Computed values

Compound; Symmetry; Method; Result
Rh3Te2; P21/m; r²SCAN; "ε_2^inter(0.5 eV) 41; ε_2^inter(0.75 eV) 36; ε_2^inter(1 eV) 27; ε_2^inter(1.25 eV) 32; ε_2^inter(1.5 eV) 32; ε_2^inter(2 eV) 25"
monoclinic ScPt2Zn2; #11; r²SCAN; "ε_2^inter(3 eV) 13; ε_2^inter(5 eV) 10"